Calculated properties

CaV4O11 [C2/m], (10-1) surface
functional: r²SCAN
surface energy: 0.28 J m-2

K2ReN3 [Cmcm], (100) surface
functional: r2SCAN+rVV10
surface energy: 0.31 J m-2

WOs (100) surface [#51]
functional: r²SCAN
surface energy: 2.70 J m-2

LiLuZn2Te4 [R3m], (0001) surface
functional: r2SCAN+rVV10
remark: may be polar
surface energy: 0.72 J m-2

Cr9C7N2 [Amm2], (011) surface, no spin
functional: r²SCAN
surface energy: 3.81 J m-2

NaBaBr3 (011) surface [#63]
functional: r²SCAN
remark: perhaps lowered by a distortion
surface energy: 0.23 J m-2

RbK2AgAl4O8 (021) surface [#19]
functional: r2SCAN+rVV10
remark: perhaps lowered by a distortion
surface energy: 1.42 J m-2

Ti4GeB4N [P63/mmc], (0001) surface
functional: r²SCAN
surface energy: 2.56 J m-2

CoZnInGa (101) surface [#102], no spin
functional: r²SCAN
surface energy: 1.17 J m-2

AgSbS2 [R-3], (31-42) surface
functional: r2SCAN+rVV10
surface energy: 0.44 J m-2

LiIrMo3O8 (10-12) surface [#186]
functional: r2SCAN+U
remark: may be polar
surface energy: 1.80 J m-2

BeGeF6 (01-12) surface [#148]
functional: r²SCAN
surface energy: 0.25 J m-2

Sc2GaGeO2 (102) surface [#115]
functional: GGA-PBEsol
surface energy: 1.12 J m-2

BaLa4Si3O13 (010) surface [#11]
functional: r²SCAN
surface energy: 0.89 J m-2

Na4ScAs (001) surface [#129]
functional: r²SCAN
surface energy: 0.22 J m-2

TaAu2 [P6/mmm], (30-31) surface
functional: r2SCAN+rVV10
surface energy: 2.28 J m-2

Ga3O3N [P63/m], (10-11) surface
functional: r²SCAN
surface energy: 1.30 J m-2

Ba3HfTa2Se9 [P63/mmc], (20-21) surface
functional: r2SCAN+U
remark: may be polar
surface energy: 0.47 J m-2

Hg2MoO4 (110) surface [#13]
functional: r²SCAN
surface energy: 0.19 J m-2

MnTiO3 [R3c], (11-26) surface
functional: r2SCAN+U
surface energy: 1.35 J m-2

Pd5AgHg2 (112) surface [#123]
functional: r²SCAN
surface energy: 1.19 J m-2

NiMn2GaO6 (10-14) surface [#1]
functional: r²SCAN
surface energy: 1.32 J m-2

Sb2SiO5 [C2/c], (20-1) surface
functional: r2SCAN+rVV10
surface energy: 0.72 J m-2

hexagonal Mn5Si3 [P63/mcm], (11-22) surface
functional: r²SCAN
surface energy: 1.74 J m-2